Computed values

beta-Si3N4, Rh_{Si} center, charge -1, spin 1, about C1 symmetry, nucleus: Rh with 4 N at 1.91 to 2.05 Å, part of the defect and with the most spin by PBEsol on HSE06 geometries → Voronoi spin population of the atom 1.117 electrons